Q: What does DFT (r2SCAN) give for the (10-11) rhombohedral Pt<sub>4</sub>Cu surface (R-3m, #166) (9.4 Å film)?
A: The electronic DOS in a window of about ±0.2 eV centered on the Fermi energy is 1.315 states/eV per atom.

Task: estimate the hybrid DFT (HSE06) result for a (110)-oriented film of Ru<sub>4</sub>RhAl<sub>5</sub> (about 9 Å thick ({310} on the underlying cubic axes), with Ga for the outermost Al).
Answer: electronic DOS in a window of about ±0.2 eV centered on the Fermi energy 0.474 states/eV per atom